First-principles data

* GaAl2P3 (gallium aluminum phosphide) (P3m1, no. 156): PET-OMAD-S+D3(BJ) (machine-learned potential) V/N 20 Å³/atom
* beta-trisilicon tetranitride, (0001) face, 7.3 Å film: WC surface energy γ 3.0 J/m^2 [lab value: Si3N4 (phase not stated): mean surface energy = 1.8 J/m² (powder, clean, not oxidised)]
* GeSi3Ti4 (P2/m, no. 10), Va_Ti^× defect (site 1 of 2), 32-atom cell: AM05 N(E) within ~0.4 eV of E_F 0.626 states/eV per atom
* SnGe3 (P63mc), neutral Ge vacancy (next to 3 Ge and 1 Sn), 32-atom cell: hybrid DFT (HSE06) (remark: doubtful: the moment doesn't fit the electron count, so bands are partly filled on this k-mesh) calculated E_LUMO − E_HOMO 0.000 eV, net μ_spin per cell 0.983 μ_B, largest atomic spin magnetic moment 0.191 μ_B
* rock-salt silver monochloride: DFT-LDA (remark: doubtful: it includes the strain energy of another functional's geometry) E_form -0.5 eV per atom [lab value: formation enthalpy = -127 kJ/mol (cubic, 298 K)]
* hafnium titanate (HfTiO4) (Pc, no. 7): MACE-MPA-0 (machine-learned potential) V/N 11 Å³/atom
* Ge5STe4 (Cm, no. 8): hybrid DFT (HSE06) calculated energy gap 0.9 eV
* zinc(II) iodide (ZnI2), S_I defect in a sheet, 1 in 24: DFT-LDA E_vac − E_VBM 6.0 eV
* sodium metaantimonite (NaSbO2) (C2/c, no. 15), Va_O^× defect, 32-atom cell, from the pure elements: DFT (r2SCAN) defect formation enthalpy ΔH_f 4.0 eV
* PdNi (P-3m1): DFT (PBEsol) N(E) within ~0.2 eV of E_F 1.962 states/eV per atom, mean Fermi speed 2.055 10⁵ m/s, spin polarisation in the vicinity of the Fermi level -74.10 %, largest atomic spin magnetic moment 0.786 μ_B
* MoPt2-type Pt2V, (001) face, 16.8 Å film: DFT (r2SCAN) work function 5.2 eV
* 1T-titanium(IV) selenide: r²SCAN+D3(BJ) a-axis length 3.536 Å, c-axis length 6.030 Å, density 5.233 g/cc, mean distance to the closest neighbouring atom 2.546 Å, average spacing between adjacent layers 6.030 Å [lab value: a = 3.535 Å (CdI2 type), density = 5.26 g/cm³ (hexagonal)]
* CuS2 (Pnnm), (100) surface, 4.7 Å film: DFT (PBE) work function 5.2 eV
* Al2Cd intermetallic (I4/mmm, no. 139), (100) face, 10.6 Å film: DFT (PBE) mean distance to the closest neighbouring atom 2.840 Å, slab thickness between the outermost nuclei 9.231 Å, smallest interatomic separation 2.746 Å
* Al2AsP (P3m1, no. 156), (11-20) face, 5.9 Å film: DFT (PBE) (remark: doubtful: it includes the strain energy of another functional's geometry) surface energy γ 0.8 J/m^2
* NaLiTa2O6 (R3): DFT-LDA E_form -3.0 eV per atom